Computed values

- α-quartz SiO2(0001) with 9.7 geminal silanols per nm², etch step (*O)2Si(OH)2 + HF(g) + HF(g) → (*O)2SiF(OH) + HF(g) + H2O(g) (HF replacing OH, with a second HF as the proton's relay), 1.44 nm² cell: r2SCAN+rVV10 interatomic Si-F distance in the activated complex (bond made by the reaction) 2.05 angstrom, interatomic F-H distance in the activated complex (bond made by the reaction) 1.15 angstrom, interatomic O-H distance in the activated complex (bond made by the reaction) 1.02 angstrom, F-H distance at the transition state, a bond that the reaction breaks, shorter of two 1.13 angstrom, r‡(F-H), longer of two cleaved bonds 1.46 angstrom, Si-O separation at the saddle point (bond broken in the reaction) 1.75 angstrom
- Si(100)-(2×1), with one F on each dimer atom, etch step (*Ge)SiF3 + *Ge-F → *Ge + *Ge + SiF4(g) (SiF4 leaving, with a neighbour's F; once the site has reacted with 2 F2; Ge in place of two of the site's Si neighbours), 1.18 nm² cell: r2SCAN+rVV10 interatomic Si-F distance in the activated complex (bond made by the reaction) 1.72 angstrom, Ge-F separation at the saddle point (bond broken in the reaction) 2.07 angstrom, Si-Ge separation at the saddle point (bond broken in the reaction) 2.60 angstrom, ν_imag of the transition state (lower bound) 43 cm-1